{"compound": "MgCd2ZnTe4", "space_group": "I-4", "system": "(102) surface, ending in Te over MgCd2ZnTe3, from the bulk band edges", "method": "r2SCAN+rVV10", "ionization potential [eV]": 5.7}